DFT results

Compound & Space group & Case & Theory & Remark & Result \\
\hline
tetragonal KGaPo2 & I4/mcm & substitutional Ge impurity at the Ga site, substituted fraction x = 1/8 & BEEF-vdW & doubtful & total magnetization of the cell 0.489 μ_B; largest local magnetic moment (spin contribution) 0.040 μ_B \\
Rh5Pd & P4/mmm & (110) surface, 3.8 Å film & optPBE-vdW & - & E_vac − EF 5.37 eV \\
tetragonal ytterbium chromium silicide (YbCr2Si2) & I4/mmm & (1 0 0) facet, 7.4 Å thin film & GGA-PBEsol & doubtful & net spin moment 0.27 Bohr magnetons per atom \\
CrB-type ZrSi & - & substitutional Au impurity at the Si site, substituted fraction x = 1/12 & LDA & doubtful: it includes the strain energy of another functional's geometry & ΔE_sub 1.03 eV \\
cubic intermetallic HfFePtAl & F-43m & substitutional Zn impurity at the Al site, substituted fraction x = 1/8 & GGA-PBEsol & - & ΔE_sub 0.81 eV \\
hexagonal intermetallic CaPd3Au2 & P6/mmm & substitutional Pt impurity at the Pd site, 5.56% Pt doping & r²SCAN & - & cell parameter a 5.395 Å; c lattice constant 4.510 Å; avg. dopant–NN distance (8 neighbors) 2.720 Å; lattice volume change on a per-atom basis 0.026 % \\
monoclinic MgYPd4SnPb & C2/m & - & r²SCAN & - & DOS within ~0.4 eV of EF 0.403 states/eV per atom; mixing energy relative to MgYPd4Sn2 and MgYPd4Pb2 in the R-3m structure -2.545 meV/atom \\
orthorhombic lead cadmium sulfide (Pb3CdS4) & Imm2 & (1 0 0) facet, 10.1 Å thin film & HSE & - & computed bandgap 1.42 eV \\